amorphous Ga-Zn-O with Ga:Zn = 1:2, Zn atom (bonded to 4 O; to 5 O without the defect; 3.77 Å from the defect) at an O vacancy holding two H (charge 0; as two H on metals; the missing O was bonded to 1 Ga and 3 Zn; nearest metals Ga at 1.8 Å, Zn at 2.1 Å, Zn at 2.2 Å, Zn at 3.1 Å and Zn at 3.2 Å) by LAK on r2SCAN geometries (remark: such values missed their lab check; a learned potential made the glass; includes a lasting rearrangement of the glass) -> quadrupole coupling C_Q of ⁶⁷Zn -16.6 MHz
non-crystalline In–Ga–Zn oxide with [In]:[Ga]:[Zn] = 2:1:3, Zn atom (bonded to 4 O at 1.89 to 2.09 Å), melt-quench model no. 7, without defects by HSE06 on r2SCAN geometries (remark: such values missed their lab check; a learned potential made the glass; the sign means little, as η is near 1) -> quadrupole coupling C_Q of ⁶⁷Zn 22.4 MHz
amorphous Ga-Zn-O with Ga:Zn = 2:1, Zn atom (bonded to 3 O at 1.91 to 1.96 Å), melt-quench model no. 4, without defects by HSE06 on r2SCAN geometries (remark: such values missed their lab check; a learned potential made the glass) -> quadrupole coupling C_Q of ⁶⁷Zn 43.9 MHz
amorphous In-Ga-Zn oxide (In:Ga:Zn = 1:3:6), Zn atom (bonded to 4 O; 3.82 Å from the defect) at interstitial H (charge +1; as a hydroxyl; nearest metals Ga at 2.2 Å, Zn at 2.3 Å, Zn at 2.3 Å, Zn at 2.7 Å and Zn at 2.8 Å) by DFT (r2SCAN) (remark: such values missed their lab check; a learned potential made the glass; includes a lasting rearrangement of the glass) -> quadrupole coupling C_Q of ⁶⁷Zn -21.0 MHz, field-gradient asymmetry η 0.81